PET-OMat-S (machine-learned potential) gives 2H-ZnS ((0001) plane strained biaxially by -0.8%) an E(ε) − E(0) of 1.234 meV atom⁻¹ and a mean in-plane stress σ_∥ (positive = tensile) of -1.217 GPa.
PET-OMat-S (machine-learned potential) predicts that FeCo3 (space group P4/mmm) ((100) plane strained biaxially by +1%) has an E(ε) − E(0) of 2.299 meV atom⁻¹ and a mean in-plane stress σ_∥ (positive = tensile) of 3.288 GPa.
PBE predicts that FeSi-type RuSi (space group P213) ((001) plane strained biaxially by -0.75%) has an E(ε) − E(0) of 1.435 meV atom⁻¹ and a mean in-plane stress σ_∥ (positive = tensile) of -2.079 GPa.
PBE+D3(BJ) gives ordered In0.5Ga0.5P (space group P3m1) (ε_[11-20] = +2%, uniaxial) an E(ε) − E(0) of 2.797 meV atom⁻¹ and a uniaxial stress (tension positive) of 1.914 GPa.
CHGNet 0.3.0 (machine-learned potential) gives Ta5SbAs3 (space group Cm) ((001) plane strained biaxially by -1%) an E(ε) − E(0) of 0.960 meV atom⁻¹ and a mean in-plane stress σ_∥ (positive = tensile) of -0.816 GPa.
PET-OMAD-S (machine-learned potential) gives ordered Sc0.5Ga0.125Al0.375N (space group Pm) (uniaxial ε_[100] = +2%, ε_⊥ = 0) an E(ε) − E(0) of 5.368 meV atom⁻¹ and a uniaxial stress (tension positive) of 8.491 GPa.
PBE predicts that ordered Si0.5Ge0.5 (space group Cm) (+3% equibiaxial strain in (001), other strain components zero) has an E(ε) − E(0) of 21.85 meV atom⁻¹ and a mean in-plane stress σ_∥ (positive = tensile) of 4.941 GPa.
PET-OMat-S (machine-learned potential) gives Pb3ZrHfSnO9 (space group Pm) (+1% uniaxial strain along [100], other dimensions held) an E(ε) − E(0) of 0.778 meV atom⁻¹ and a uniaxial stress (tension positive) of 1.675 GPa.
PET-MAD-S 1.6 (machine-learned potential) predicts that Al6MoO12 (space group R-3) (shear strain of +3.38% between the [11-20] and [1-100] directions) has an E(ε) − E(0) of 4.162 meV atom⁻¹ and a shearing stress of 4.371 GPa.
CHGNet 0.3.0 (machine-learned potential) gives SrRuO3 (space group I4/mcm) (+3% uniaxial strain along [110], other dimensions held) an E(ε) − E(0) of 7.397 meV atom⁻¹ and a uniaxial stress (tension positive) of 6.238 GPa.
PBEsol predicts that LiC (space group Immm) (+3% biaxial strain in the (001) plane) has an E(ε) − E(0) of 6.556 meV atom⁻¹ and a mean in-plane stress σ_∥ (positive = tensile) of 3.442 GPa.
r2SCAN predicts that BaPbTi2O6 (space group Imm2) ((001) plane strained biaxially by -1.5%) has an E(ε) − E(0) of 6.208 meV atom⁻¹ and a mean in-plane stress σ_∥ (positive = tensile) of -5.320 GPa.